First-principles data

Ga4NPAs2 (P-4m2) | DFT (LDA) | calculated gap between filled and empty levels: 0.000 eV
Mo1 Re1 Se4 (Pmmn), freestanding sheet, 1 layer | MS-PBEl | work function: 4.25 eV